Simulation summary

r2SCAN predicts that the neutral cadmium self-interstitial (Cd<sub>i</sub>) in MgCd<sub>4</sub>Zn<sub>3</sub>O<sub>8</sub> (space group P3m1, No. 156) (48-atom supercell) has a maximum change in position of a host atom of 2.462 Å.
MACE-MPA-0 (machine-learned potential) gives Nb<sub>8</sub>Ni<sub>3</sub>Pt (space group I4mm, No. 107) an incompressibility of 194 GPa.
r2SCAN+rVV10 gives CaRhNiSi<sub>2</sub> (space group I-4m2, No. 119) a formation energy per atom of -0.8 eV atom⁻¹.
rev-vdW-DF2 gives gold replacing bismuth (Au<sub>Bi</sub>) in Sc<sub>4</sub>GeCBi (space group P2<sub>1</sub>/m, No. 11) (1 in every 4 substituted) a density of states N(E) averaged over approximately E<sub>F</sub> ± 0.4 eV of 0.464 states/eV per atom.
r2SCAN gives Y<sub>2</sub>CoNi<sub>3</sub>Si<sub>4</sub> (space group P-4m2, No. 115) a magnetic moment of 0.1 Bohr magnetons per atom.
r2SCAN gives a neutral missing strontium atom (v<sub>Sr</sub>) (8-fold site) in Sr<sub>3</sub>Fe<sub>2</sub>O<sub>4</sub>Cl<sub>2</sub> (space group I4/mmm, No. 139) (33-atom supercell) an average outward breathing displacement of the defect's nearest neighbours of 0.047 Å and a maximum change in position of a host atom of 0.218 Å.
PBEsol+DMFT predicts that Sb substituting for As in Sr2Mn3As2O2 (space group C2/m) (1 in 8) has a highest long-lived on-site d-electron moment in the paramagnetic (PM) phase of 4.637 μB and a maximum short-time (τ = 0) d-shell moment of 4.674 μB.
r2SCAN predicts that Tl<sub>7</sub>InTe<sub>4</sub> (space group P3m1, No. 156) (remark: doubtful: the gap is so narrow that the bands may be inverted) has a CBM effective mass of 0.25 m₀.
HSE12s predicts that ZrRuNiIn (space group F-43m) has a theoretical E<sub>gap</sub> of 0.0 eV.
PBEsol gives AgTl<sub>2</sub>CrCl<sub>6</sub> (space group C2/m, No. 12) a theoretical E<sub>gap</sub> of 0.9 eV.
HSE06 predicts that the (010) surface of Cu2SbTe3 (space group Cc) (7.3 Å film) has a theoretical E<sub>gap</sub> of 0.0 eV.
HSE06 gives the (100) surface plane of cerium iron phosphide CeFe2P2 (space group #139) (5.7 Å film) a theoretical E<sub>gap</sub> of 0.0 eV.